Calculated properties

Calculations on LiZnPO4 (lithium zinc phosphate) [Pnma] with r2SCAN yield a net magnetic moment of 0.00 μB/atom.
Calculations on Y2CuO2 [I4/mmm] with PBEsol yield a net magnetic moment of 0.00 μB/atom.
With r²SCAN+rVV10, we obtain for Pd2TeCl2 [Ibam] a net magnetic moment of 0.00 μB/atom.
Calculations on As3P [R3m] with PBEsol yield a net magnetic moment of 0.00 μB/atom.
Calculations on Ca3Pb [Pm-3m] with r2SCAN yield a net magnetic moment of 0.00 μB/atom.
Calculations on anti-Th3P4-type La4Bi3 with r2SCAN yield a net magnetic moment of 0.38 μB/atom.
With PBEsol, we obtain for In2MoS2 [P3m1] a net magnetic moment of 0.00 μB/atom.
With PBE, we obtain for KMg2Hg2 [I4/mmm] a net magnetic moment of 0.00 μB/atom.
With r2SCAN, we obtain for ZrAsSe [P4/nmm] a net magnetic moment of 0.00 μB/atom.
With r²SCAN+rVV10, we obtain for HgTi2Si2N5 [P-3m1] a net magnetic moment of 0.00 μB/atom.
Calculations on In2Te2Se [R3m] with r²SCAN+rVV10 yield a net magnetic moment of 0.00 μB/atom.
With r2SCAN, we obtain for Na2MgSiO4 [Pna21] a net magnetic moment of 0.00 μB/atom.
With r2SCAN, we obtain for NaNbMoO6 [R3] a net magnetic moment of 0.00 μB/atom.
Calculations on BaBeAlI7 [P1] with r²SCAN+rVV10 yield a net magnetic moment of 0.00 μB/atom.
With r2SCAN, we obtain for Sr2AgAs2H [P3m1] a net magnetic moment of 0.00 μB/atom.
With HSE06, we obtain for TlBa2TaO6 [Fm-3m] a net magnetic moment of 0.00 μB/atom.